An interstitial C atom in beta-silicon nitride (q = +3, S = 1/2, approximate Cs symmetry) was studied in PBEsol on HSE06 geometries, where its net spin on all the C atoms equals 0.49 electrons, its net spin on all the N atoms equals 0.38 electrons and its net spin on all the Si atoms equals 0.13 electrons. Within transition-state theory on r2SCAN+rVV10, the reaction [C5H7O2]* + Hf(MeCp)2Me(OMe) → Me* + [C5H7O2]Hf(MeCp)2(OMe)* (Hf(MeCp)2Me(OMe) = methoxo(methyl)bis(methylcyclopentadienyl)hafnium) at a full inhibitor layer of acetylacetone (enol) (bound by Hacac → C5H7O2* + ½ H2; 2.7 per nm²) on bare copper(111) (cell footprint 1.48 nm², gas pressure set to 10 Pa) (remark: not checked against measurements; a product has no bond to the surface, and might desorb; from a constrained structure, not a true saddle; the true top may be higher; with estimated vibrations) is found to have a log10 of the net rate per site in s⁻¹, ignoring competing reactions (150 °C) of -6.8, a log10 of the net rate per site in s⁻¹, ignoring competing reactions (250 °C) of -6.2 and a log10 of the net rate per site in s⁻¹, ignoring competing reactions (350 °C) of -5.7. The reaction Si-CH3 + H2 → Si-H + CH4 of one molecule with one Si-CH3 bond in low-k organosilicate glass (SiCOH) with a 1:1 CH3:Si ratio (Si22C22O33H66 supercell) (one bond chosen as representative, 1.84 Å long, coordination 3 O + 1 C at the attacked Si and 3 H + 1 Si at the leaving C, angles to the bond at that C 110°, 111°, 113°) was studied in r2SCAN+rVV10 (remark: not checked against measurements; the glass is a bond-switching model), where its energy of the molecule beside the bond before it reacts (relative to the free gas and the empty glass) equals -0.01 eV. substitutional Cu at a top-layer Si site of the Si-terminated ZrSi2(021) surface (axes c < a < b) was studied in r2SCAN+rVV10 on rescaled rev-vdW-DF2 geometries (remark: the same calculation in rev-vdW-DF2 missed its lab check on pure metals; reference state: run without spin, though it may be magnetic), where its segregation energy (from the like site 5.6 Å deep, negative if this site is favored) equals 0.35 eV. N2 adsorbate on a clean CoSi2(111) substrate ending in a Si/Co/Si trilayer (molecularly adsorbed at 0.91 per nm²) was studied in RPBE, where its shortest bond from adsorbate N to surface Co equals 1.83 Å. the reaction BH3* + F* → BH2* + HF* on Mo(111) was studied in r2SCAN+rVV10//rev-vdW-DF2 (remark: the same calculation in rev-vdW-DF2 missed its lab check), where its activation barrier from the separately adsorbed reactants equals 1.40 eV. Within HSE06 on r2SCAN geometries, an H atom (neighbours Zn at 1.66 Å (which has 4 O), In at 1.98 Å (4 O); nearest O at 2.50 and 2.61 Å) at interstitial H (charge -1; as H on metal; nearest metals Zn at 1.7 Å, In at 2.0 Å, Ga at 2.9 Å, Zn at 2.9 Å and Zn at 3.2 Å) in amorphous mixed oxide of indium, gallium and zinc in the atomic proportions 3:1:2 (remark: such values missed their lab check, which had only other elements; a learned potential made the glass; usually not the lowest form at this charge) is found to have a quadrupole coupling C_Q of ²H of 0.044 MHz and a field-gradient asymmetry η of 0.73. the aqueous reaction with reactants HF and Si(OH)2(GeH3)2 and products SiF(OH)2(GeH3) and GeH4 (solutes in molecular (undissociated) form, 1 M in pure water, implicit solvation only) was studied in ωB97M-V/C-PCM//B3LYP-D4 (remark: checked against only a few measurements), where its Gibbs energy of reaction at 25 °C equals -146.4 kJ/mol. the gas-phase reaction SnMe3Br → SnMe3 + Br was studied in a collision-limit estimate on r2SCAN-D4//PBE0-D3(BJ) (remark: not checked against measurements), where its log10 of an upper bound on the high-pressure rate constant in s⁻¹ (200 °C) equals -22.6, its log10 of an upper bound on the high-pressure rate constant in s⁻¹ (300 °C) equals -15.8 and its log10 of an upper bound on the high-pressure rate constant in s⁻¹ (400 °C) equals -10.9. Within TASK, CsCl-type ScAl (remark: not checked against measurements) is found to have a ballistic conductance per area (across the (001) plane) of 0.350 ×10¹⁵ S/m², a ballistic conductance per area (across the (110) plane) of 0.356 ×10¹⁵ S/m², a ballistic conductance per area (across the (111) plane) of 0.351 ×10¹⁵ S/m² and a ballistic conductance per area (mean over all planes) of 0.353 ×10¹⁵ S/m². Within ωB97M-V//PBE0-D3(BJ), the gas-phase reaction Ge2H6 → GeH2(GeH3) + H is found to have a bond dissociation enthalpy at 298 K of 341.4 kJ/mol, a Gibbs energy of reaction at 298 K and 1 bar of 302 kJ/mol, a Gibbs energy of reaction at 500 K and 1 bar of 274 kJ/mol and a Gibbs energy of reaction at 700 K and 1 bar of 246 kJ/mol. An O atom (bonded to 2 Si at 1.60 Å with an angle of 148°; 3.4 Å from the defect's centre; 6.6 Å into the amorphous SiO2 from the interface) at a Si dangling bond (backed by three O) (charge 0; spin moment 1 μB; 3.3 Å into the amorphous SiO2 from the interface) in a stack of (001)Si/SiO2 structure (model no. 4) was studied in HSE06 ΔSCF (remark: atoms' shifts narrowly missed their lab check; one small model of the interface; the mean of any spin-split line), where its core-level O 1s binding-energy shift (relative to the mean line inside the amorphous SiO2 without the defect) equals -0.10 eV. Within rev-vdW-DF2, CF2O adsorbed on Ir(211) is found to have a zero-point energy change on adsorption of -0.01 eV, a net Bader charge on the adsorbate of -0.61 e, a work function change on adsorption (one adsorbate per 1.09 nm²) of 0.58 eV and a highest harmonic wavenumber of the adsorbate of 1014 cm-1. Within HISS, Ge on Si's site in α-quartz SiO2 [P3221] (net spin 0 μB at charge 0 and 1 μB at charge -1) (remark: the same atoms are lower as another defect; this method missed its lab check) is found to have a transition level above valence band (0/-1) of 8.18 eV and a transition level below conduction band (0/-1) of 0.79 eV. Within PBEsol, an interstitial Na atom in β-gallium(III) oxide [C2/m] (most stable configuration on the diffusion path) (remark: not checked against measurements) is found to have a relaxation volume (charge +1, Fermi level at the valence band top) of 11.8 Å³ and a relaxation volume (charge +1, Fermi level at the conduction band bottom) of 19.1 Å³. the 8-formula-unit SrZrO3 perovskite supercell with 2 Ca substituted for Sr (one SQS supercell relaxed to zero stress, P21/m symmetry, apc ≤ bpc ≤ cpc, monodomain, fixed-strain response at T = 0 K) was studied in PBEsol (remark: not checked against measurements), where its permittivity between fields of ±1 MV/cm (along a) equals 42.7, its polarization induced by 1 MV/cm (along a) equals 3.70 μC/cm² and its energy density stored at 1 MV/cm (along a) equals 1.84 J/cm³. Within RPBE//r2SCAN+rVV10, the etch step *Pt + *Cl → PtCl(g) (the Pt is an adatom, and takes Cl from the terrace) on Pt(111) whose terrace holds 0.9 Cl atoms per nm² (1.07 nm² surface cell) (remark: not checked against measurements; its electronic state is in doubt; the saddle may be that of another motion) is found to have an activation barrier of -0.01 eV and a reverse barrier (from the adsorbed products) of 0.57 eV. gaseous Mg(NH2)(NEt2)⁻ (doublet, anion of: amido(diethylamido)magnesium) was studied in ωB97X-D3(BJ), where its Hirshfeld charge on the Mg atom equals 0.05 e, its Hirshfeld charge on the amido ligand equals -0.47 e, its Hirshfeld charge on the diethylamido ligand equals -0.59 e, its Hirshfeld spin population on the Mg atom equals 0.81, its Hirshfeld spin population on the amido ligand equals 0.06 and its Hirshfeld spin population on the diethylamido ligand equals 0.12. the gas-phase reaction Ni(dmap)2 → NiH(dmap) + CH3N(CH3)CH2C(CH3)O (dmap: 1-dimethylamino-2-propoxide) was studied in transition-state theory on r2SCAN-D4//ωB97M-V with Lindemann falloff (remark: the same calculation in ωB97M-V missed its lab check on main-group rates; the saddle lies below the separated products; a ground state's spin is unsure; the products need a change of spin), where its log10 of the rate constant in s⁻¹ (300 °C, in 100 Pa of N2) equals 0.2. Within r2SCAN+rVV10, a 3-atom Cu cluster on monolayer 1T-PtSe2 (remark: this method missed its lab check; reactions weren't searched for, so a lower one may exist) is found to have an energy of a form that breaks surface bonds, relative to the lowest intact form of -2.28 eV. Within r²SCAN, Be interstitial in hydrogenated amorphous silicon carbonitride (a-SiCN:H, 39 at.% H) (q = 0, ensemble mean over amorphous models, lowest-energy site in each) (remark: the glass is a bond-switching model) is found to have a Bader charge of Be of 1.70 e and a net spin moment of 0 μB. Within r²SCAN, oxygen vacancy in a metal-insulator-metal structure with amorphous ZrO2 and Pt(111) electrodes (interface 1, a-ZrO2 side, 9.6 Å from the electrode's surface plane, site bonded to 4 Zr, 9.9×10¹³ /cm²) (remark: one site in one model; includes a wider rearrangement of the stack; a lone defect's would differ; not checked against measurements) is found to have a formation energy at the electrode's Fermi level (against O2 molecules) of 2.53 eV, a scavenging energy to move this site's O into the electrode (negative if favourable) (between the electrode's inner atoms) of 3.43 eV and an energy to move this site's O to the nearer interface (negative if favourable) of 1.01 eV. CCHCHCO* dissociation into CHCHC* and CO* on Rh(111) was studied in rev-vdW-DF2 (remark: not checked against measurements), where its reaction energy (each species adsorbed separately) equals -0.43 eV. Within r2SCAN+rVV10, rocksalt-structured AlN with 8.33% of its cation sites taken by Ca and 8.33% by Zr (relaxed lattice parameters and positions (zero stress), one Al40Ca4Zr4N48 SQS, no configurational averaging) is found to have a mean Bader charge of Al of 2.53 e, a mean Bader charge of Zr of 2.36 e, a mean Bader charge of Ca of 1.38 e and a mean Bader charge of N of -2.42 e.